Pm-3m FeNi3(111) on R-3 ZnTiO3(0001) was studied in r2SCAN+rVV10, where its shortest nearest-neighbor distance across the interface equals 2.28 angstrom and its potential step due to the interface dipole equals 0.717 eV.